{"formula": "diffusion of the interstitial B along the Σ5 (310)[001] symmetric tilt grain boundary in θ-CuAl2", "xc": "r²SCAN", "remark": "not checked against measurements; some host atoms leave their sites in the lowest form", "ΔEm ([001]) [eV]": 0.61}
{"formula": "NiSi", "sg": "Pnma", "case": "K migration by the vacancy mechanism, on Si's site, paired with a vacancy of Si, axes b < a < c", "xc": "RPBE on r²SCAN geometries", "remark": "not checked against measurements; an upper bound; activation energies built on it missed their lab check", "migration barrier Em (∥ [010]) [eV]": 1.07, "upper limit on the migration energy for diffusion in all three dimensions [eV]": 2.12, "highest saddle-point energy for solute jumps, relative to the most stable solute–vacancy pair [eV]": 0.35}
{"formula": "cubic BAs", "case": "migration of the Pd interstitial, path: the lowest for long-range travel, charge 0", "xc": "r²SCAN", "remark": "not checked against measurements", "barrier height for migration [eV]": 1.06, "migration volume ΔVm = ∂Em/∂P [Å3]": -1.0, "slope of migration energy vs. tensile biaxial strain in the (001) plane [meV/%]": 14, "lowest (signed) strain coefficient of the migration energy among orientations, under uniaxial tension along [110] [meV/%]": -18, "maximum strain derivative of the migration barrier over orientations, uniaxial stress along [110] (tensile strain positive) [meV/%]": 33}
{"formula": "NbB2", "sg": "P6/mmm", "case": "Cr migration by the interstitial mechanism", "xc": "PBEsol on r²SCAN geometries", "remark": "not checked against measurements", "in-plane migration barrier, (001) plane [eV]": 1.36, "migration energy for three-dimensional diffusion [eV]": 2.44, "solution energy at the highest saddle point, relative to bulk Cr [eV]": 8.52, "energy cost of the true interstitial over the most stable form, where it replaces a host atom on its site [eV]": 1.29, "diffusion barrier between interstitial sites, excluding paths that rest on a host atom's site [eV]": 0.08}
{"formula": "Ni2Si", "sg": "Pnma", "case": "Pt diffusion via vacancies, substitutional on the Ni site, paired with a Ni vacancy, b < a < c setting", "xc": "r²SCAN", "remark": "not checked against measurements; activation energies built on it missed their lab check", "migration barrier Em (∥ [010]) [eV]": 1.44, "upper bound on the migration barrier within the (100) plane [eV]": 1.51, "upper limit on the migration energy for diffusion in all three dimensions [eV]": 1.79, "highest saddle-point energy for solute jumps, relative to the most stable solute–vacancy pair [eV]": 1.12}
{"formula": "Mo2C", "sg": "Pbcn", "case": "Fe diffusion via vacancies, on the Mo site, paired with a V_Mo, axes a < c < b", "xc": "PBEsol on r²SCAN geometries", "remark": "not checked against measurements; activation energies built on it missed their lab check", "migration barrier Em (∥ [100]) [eV]": 2.66, "upper limit on the migration energy for diffusion in all three dimensions [eV]": 2.92, "highest saddle-point energy for solute jumps, relative to the most stable solute–vacancy pair [eV]": 2.11}
{"formula": "Ta4N3", "sg": "I4/mmm", "case": "migration of the Au interstitial, rock-salt (B1) derivative with ordered vacancies", "xc": "r²SCAN", "remark": "not checked against measurements; the ideal crystal is unstable in this method; a lower path may be missing", "in-plane migration barrier, (001) plane [eV]": 4.09, "upper limit on the migration energy for diffusion in all three dimensions [eV]": 4.45, "solution energy at the highest saddle point, relative to bulk Au [eV]": 10.30}
{"formula": "ScAl", "sg": "Pm-3m", "case": "Na diffusion via vacancies, replacing scandium, with a scandium-site vacancy as its partner", "xc": "r²SCAN", "remark": "not checked against measurements; the whole cell distorts, so it may depend on the cell's size; an upper bound; activation energies built on it missed their lab check", "migration energy for three-dimensional diffusion [eV]": 1.75, "highest saddle-point energy for solute jumps, relative to the most stable solute–vacancy pair [eV]": 1.19}
{"formula": "diffusion of the pair of substitutional P and a vacancy on Si sites in bulk C11b MoSi2", "xc": "r²SCAN", "remark": "not checked against measurements", "migration energy (Em) [eV]": 0.86}
{"formula": "NbAl3", "sg": "I4/mmm", "case": "La diffusion via vacancies, replacing aluminum, with an aluminum-site vacancy as its partner", "xc": "optB86b-vdW on r²SCAN geometries", "remark": "not checked against measurements; activation energies built on it missed their lab check", "in-plane migration barrier, (001) plane [eV]": 2.53, "upper limit on the migration energy for diffusion in all three dimensions [eV]": 2.95, "highest saddle-point energy for solute jumps, relative to the most stable solute–vacancy pair [eV]": 2.53}
{"formula": "Ta2C", "sg": "P-3m1", "case": "Au diffusion via vacancies, replacing tantalum, with a tantalum-site vacancy as its partner", "xc": "PBEsol on r²SCAN geometries", "remark": "not checked against measurements; activation energies built on it missed their lab check", "in-plane migration barrier, (001) plane [eV]": 2.81, "upper limit on the migration energy for diffusion in all three dimensions [eV]": 4.75, "highest saddle-point energy for solute jumps, relative to the most stable solute–vacancy pair [eV]": 2.07}
{"formula": "θ-Al2O3", "sg": "C2/m", "case": "Al-vacancy-assisted migration of Al-site Zn, path: the lowest for long-range travel along one line, charge -4", "xc": "HSE", "remark": "the pair may not be bound; not checked against measurements", "barrier height for migration [eV]": 2.34}